Calculations on a near-interface O dangling-bond defect (O bonded to two Al) with additional H in a-Al2O3/monolayer MoS2 (2.0 Å into the amorphous Al2O3 from interface 2) with HSE06+D3(BJ) (remark: one site in one model) yield a net spin magnetic moment in charge state 0 of 0.00 μB.